Q: What does optB88-vdW give for B1 InN (remark: doubtful)?
A: The DOS near EF (about ±0.2 eV) is 0.020 states/eV per atom.

Q: What does optB88-vdW give for H2CoO2 in P-3m1, trigonal (-0.8% biaxial strain in the (0001) plane) (remark: doubtful: the average over energy may be far from the value at the Fermi level itself, and can even change the other way)?
A: The DOS near EF (about ±0.2 eV) is 0.936 states/eV per atom.

Task: estimate the DFT-PBE result for A15 V3Ga (+5.4% shear strain between [001] and [110]).
Answer: DOS near EF (about ±0.2 eV) 1.712 states/eV per atom, maximum spin magnetic moment on a single atom 0.000 Bohr magnetons, energy difference ΔE with respect to the unstrained lattice 1.624 meV per atom and σ_shear 0.910 GPa

Q: What does DFT-PBE give for PbGe3 in R3m?
A: The DOS near EF (about ±0.2 eV) is 0.163 states/eV per atom and the mean Fermi velocity ⟨vF⟩ is 6.032 10⁵ m/s.

Task: estimate the PBE+D3(BJ) result for a two-dimensional structure of SnCuO2 (+2.4% uniaxial strain in its plane, at right angles to a shortest lattice vector) (remark: doubtful).
Answer: DOS near EF (about ±0.2 eV) 0.240 states/eV per atom and energy difference ΔE with respect to the unstrained lattice 3.683 meV per atom

Q: What does WC give for ordered Hf0.5Zr0.5 in P-6m2, hexagonal (-4.5% biaxial strain in the (0001) plane, other dimensions held)?
A: The DOS near EF (about ±0.2 eV) is 1.015 states/eV per atom and the mean Fermi velocity ⟨vF⟩ is 3.243 10⁵ m/s.

Q: What does DFT-PBE give for HfVMnOs in F-43m, cubic (remark: doubtful)?
A: The DOS near EF (about ±0.2 eV) is 0.266 states/eV per atom.

Q: What does PW91 give for Hf2Nb3CN4 in Immm?
A: The DOS near EF (about ±0.2 eV) is 0.398 states/eV per atom.

Q: What does DFT-PBE give for Al?
A: The DOS near EF (about ±0.2 eV) is 0.388 states/eV per atom, the mean Fermi velocity ⟨vF⟩ is 15.04 10⁵ m/s, the VRH shear modulus G is 31.59 GPa, the Young's modulus (Voigt–Reuss–Hill average) is 83.49 GPa, the elastic tensor component C11 is 113.8 GPa and the elastic tensor component C12 is 59.97 GPa.
Experimentally, it has a shear modulus of 27 GPa (fcc), a Young's modulus of 70 GPa (bulk), a C11 of 107 GPa (fcc, single crystal) and a C12 of 62 GPa (fcc).

Q: What does LAK give for ZrN in P63/mmc?
A: The DOS near EF (about ±0.2 eV) is 0.270 states/eV per atom.

Q: What does DFT-PBE give for ordered GaP0.5Sb0.5 in P3m1, trigonal?
A: The DOS near EF (about ±0.2 eV) is 0.059 states/eV per atom.

Task: estimate the WC result for Ba2NbSnO6 in P4/mmm.
Answer: DOS near EF (about ±0.2 eV) 0.416 states/eV per atom

Q: What does DFT-PBEsol give for NbTi2Si2Ge in P2/m, monoclinic (+3% biaxial strain in the (001) plane)?
A: The DOS near EF (about ±0.2 eV) is 0.582 states/eV per atom, the energy difference ΔE with respect to the unstrained lattice is 18.29 meV per atom and the ⟨σ∥⟩ (tension positive) is 6.573 GPa.

Q: What does DFT (LDA) give for SnCd2Se3 in I4/mmm, tetragonal (+2.4% biaxial strain in the (100) plane)?
A: The DOS near EF (about ±0.2 eV) is 0.207 states/eV per atom.

Q: What does DFT-PBE give for La2TiFeO6 in R-3, rhombohedral (-2% biaxial strain in the (0001) plane)?
A: The DOS near EF (about ±0.2 eV) is 0.331 states/eV per atom, the spin polarization around the Fermi energy is -100 % and the maximum spin magnetic moment on a single atom is 3.367 Bohr magnetons.

Task: estimate the DFT-PBE result for CaCuOSe in Cmcm, orthorhombic.
Answer: DOS near EF (about ±0.2 eV) 0.411 states/eV per atom

Task: estimate the optB88-vdW result for WReS2Se2 in P3m1, trigonal.
Answer: DOS near EF (about ±0.2 eV) 0.622 states/eV per atom

Q: What does DFT (LDA) give for HfTiNb2Si4 in Pm, monoclinic?
A: The DOS near EF (about ±0.2 eV) is 0.496 states/eV per atom.

Task: estimate the DFT-PBE result for Co2ReGa in Fm-3m, cubic.
Answer: DOS near EF (about ±0.2 eV) 0.965 states/eV per atom, mean Fermi velocity ⟨vF⟩ 1.805 10⁵ m/s, spin polarization around the Fermi energy -5.66 % and maximum spin magnetic moment on a single atom 1.210 Bohr magnetons

Task: estimate the DFT-PBE result for L12 Pt3Sn (at 4 GPa).
Answer: DOS near EF (about ±0.2 eV) 0.295 states/eV per atom, mean Fermi velocity ⟨vF⟩ 3.057 10⁵ m/s, Drude plasma energy ħω_p averaged over directions 2.299 eV and bulk resistivity × MFP, directional mean 31.30 10⁻¹⁶ Ω m²

Task: estimate the DFT-PBE result for Na3As-type Rb3As in P63/mmc (+2% biaxial strain in the (0001) plane) (remark: doubtful).
Answer: DOS near EF (about ±0.2 eV) 0.100 states/eV per atom

Q: What does DFT-PBEsol give for BaRhAgIn2 in I4mm, tetragonal?
A: The DOS near EF (about ±0.2 eV) is 0.605 states/eV per atom.

Task: estimate the revPBE result for a sheet of CuSn3O4.
Answer: DOS near EF (about ±0.2 eV) 0.268 states/eV per atom and maximum spin magnetic moment on a single atom 0.002 Bohr magnetons

Q: What does DFT-PBE give for Cu6AlGa in Pmm2 (at 5 GPa)?
A: The DOS near EF (about ±0.2 eV) is 0.309 states/eV per atom.